compound; symmetry; case; theory; result
Ag2GeTe2O; Cmc21; -; GW (G0W0@r²SCAN); theoretical smallest direct gap 0.772 eV
tetragonal manganese mononitride; -; +3% uniaxial strain along [110]; HSE06; theoretical band gap 0.0 eV
Cu2ScLa; Fm-3m, No. 225; -; r²SCAN; energy of formation -0.1 eV per atom
ScSeCl; Pmmn; -; MS2; mean electron mass 1.79 electron masses
CaGeO; P4/nmm; -; HSE06; theoretical band gap 0.0 eV
CdI2-type VI2; P-3m1; -; MACE-MPA-0+D3(BJ) (machine-learned potential); volume 32 Å³ per atom
SnNbTiHf; P4mm, No. 99; -; MACE-MPA-0 (machine-learned potential); lowest optical phonon at the zone centre (negative if imaginary) 97.91 cm⁻¹
V2Hf2CN3; Cmmm, No. 65; -; PBEsol; "density of states within about 0.2 eV of the Fermi level 0.527 states/eV per atom; shear modulus (Hill average) 175.9 GPa; Young's modulus (Hill average) 434.3 GPa; Poisson's ratio (Hill average) 0.235; longitudinal speed of sound in a polycrystal 7.009 km/s; transverse speed of sound in a polycrystal 4.127 km/s"
Ag3SbO4; P-43n, No. 218; -1% uniaxial strain along [110]; BEEF-vdW; "density of states within about 0.4 eV of the Fermi level 0.411 states/eV per atom; energy relative to the unstrained cell 0.163 meV/atom; uniaxial stress, positive in tension -0.277 GPa"
AuPd2V; P4/mmm, No. 123; -; PBEsol; bulk modulus 199 GPa
Ag8Re; I4/mmm, No. 139; on the lattice of RePt8; LDA; "density of states within about 0.2 eV of the Fermi level 0.772 states/eV per atom; largest spin moment on one atom 0.036 μB"
BAl2N3; Imm2; -; r²SCAN; static permittivity 11